DFT results

Compound & Symmetry & System & Functional & TC (energy-mapping method) [K] \\
\hline
CoMn2F6 & P-31m & transition: Curie & r2SCAN+U fit to orders, Monte Carlo & 72 \\
Cr3 Li5 O8 & No. 1 & transition: Curie & r2SCAN+U fit to orders, Monte Carlo & 90 \\